First-principles data

DFT-r2SCAN run on cubic Sc3CdN(100) (Pm-3m, no. 221) finished: surface energy = 1.50 J/m2
r2SCAN+rVV10 run on Se2I2 (Aea2), (120) surface finished: surface energy = 0.20 J/m2
r2SCAN+rVV10 run on tetragonal MgZnTe2 (P-4m2, no. 115) finished: formation energy = -0.76 eV/atom
the RPA on the bulk modulus (on r2SCAN's orbitals) run on δ-Cr finished: bulk modulus by the RPA = 235 GPa [experiment: Cr (cubic, Im-3m): bulk modulus 161.87 GPa (298 K)]
r2SCAN+rVV10 run on BaZn(CO3)2 (R-3), (01-12) surface finished: surface energy = 0.66 J/m2
DFT-HSE06 run on monoclinic Cd3Se2S (Cc, no. 9) finished: computed band gap = 1.69 eV
DFT-r2SCAN run on orthorhombic HoCd4 (Imma, no. 74) finished: density = 8.91 g/cm³, energy above competing phases = 22 meV/atom, states at Fermi level = 0.55 per eV per atom
r2SCAN with spin-orbit coupling, self-consistent run on hexagonal Ti3V2Ge3 (P63/mcm, no. 193) finished: self-consistent anisotropy constant K in r2SCAN = -0.293 MJ/m³, self-consistent anisotropy energy per magnetic atom in r2SCAN = -0.111 meV